Simulation summary

Q: What does r²SCAN+rVV10 give for Cr2MoTe6 (C2/m) (remark: doubtful)?
A: The D_calc is 6.770 g/cm3, the average nearest-neighbor distance is 2.690 Å, the a-axis length is 17.18 Å, the unit-cell parameter b is 3.636 Å, the lattice constant c is 8.050 Å and the conventional unit cell angle β is 109.6 degrees.

Task: estimate the LDA result for CaS2 (calcium disulfide) (C2/c) (remark: doubtful: it includes the strain energy of another functional's geometry).
Answer: formation enthalpy -1.52 eV per atom

Task: estimate the AM05 result for HfTa3 (Fm-3m).
Answer: cell volume per atom 18.4 Å3/atom

Task: estimate the PBEsol+D3(BJ)+U result for Cu2ZnGeTe4 (I-4) (+1.5% uniaxial strain along [001]).
Answer: cell volume per atom 25.6 Å3/atom

Task: estimate the PBEsol result for Ta4AlW5 (P4/mmm) (+2.4% biaxial strain in the (100) plane).
Answer: N(E) within ~0.2 eV of EF 0.798 states/eV per atom, energy difference ΔE with respect to the unstrained lattice 20.70 meV/atom and average of the two in-plane principal stresses (tension taken as positive) 8.189 GPa

Q: What does r²SCAN give for ordered Ba0.75Ca0.25TaIr (I4mm) (+2.4% uniaxial strain along [100], other dimensions held)?
A: The average nearest-neighbor distance is 2.892 Å, the smallest first-neighbour distance of tantalum is 2.574 Å and the maximum first-shell bond length around tantalum is 2.598 Å.

Task: estimate the r²SCAN result for HfTaW2Ge2 (P4mm) (on the lattice of HfTaV2Ge2).
Answer: average nearest-neighbor distance 2.607 Å and average distance from the W site to its 8 nearest neighbors 2.622 Å

Task: estimate the vdW-DF-cx result for Zr3PtS8 (P-3m1).
Answer: me* 0.60 m_e